Calculated properties

Task: estimate the PBEsol result for the calcium zinc tungsten arsenide CaZn$_{2}$WAs$_{4}$ [I$\bar{4}$2m] (remark: without LO-TO splitting).
Answer: highest Γ-point phonon frequency 272 cm-1

Task: estimate the PBEsol result for the Ti-Nb-Sn compound Ti$_{2}$NbSn [P4/mmm] (remark: without LO-TO splitting).
Answer: highest Γ-point phonon frequency 258 cm-1